Simulation summary

ωB97M-V//ωB97X-D3(BJ) gives the gas-phase dissociation CrO2HEt → Cr(O)HEt + O (remark: not checked against measurements; unsure, as CCSD(T) disagrees; the double hybrid and the other functionals disagree) a bond strength (BDE, 0 K) of 4.76 eV.
B2GP-PLYP-D3(BJ)//ωB97X-D3(BJ) gives the gas-phase dissociation CH3CF=CH2 → CH2=CF + CH3 (parent molecule: 2-fluoropropene) (remark: not checked against measurements) a bond strength (BDE, 0 K) of 4.48 eV.
PBE0-D3(BJ)//ωB97X-D3(BJ) gives the gas-phase dissociation AlF3 → AlF2 + F (remark: not checked against measurements) a bond strength (BDE, 0 K) of 6.36 eV.
B2GP-PLYP-D3(BJ)//ωB97X-D3(BJ) predicts that the gas-phase dissociation Nb(NtBu)Cl2 → NbCl2 + NtBu (remark: not checked against measurements) has a bond strength (BDE, 0 K) of 5.74 eV.
ωB97M-V//ωB97X-D3(BJ) predicts that the gas-phase dissociation GeHMeCl → GeMeCl + H (remark: not checked against measurements) has a bond strength (BDE, 0 K) of 1.77 eV.
ωB97M-V//ωB97X-D3(BJ) gives the gas-phase dissociation Cu(OAc) → Cu + OAc (remark: not checked against measurements) a bond strength (BDE, 0 K) of 3.57 eV.
r2SCAN-D4//ωB97X-D3(BJ) gives the gas-phase dissociation HfCl3(OSiMe3) → HfCl3 + OSiMe3 (remark: not checked against measurements) a bond strength (BDE, 0 K) of 6.02 eV.
r2SCAN-D4//ωB97X-D3(BJ) gives the gas-phase bond fission of GeH(NH2) yielding Ge(NH2) + H (remark: not checked against measurements) a bond strength (BDE, 0 K) of 2.86 eV.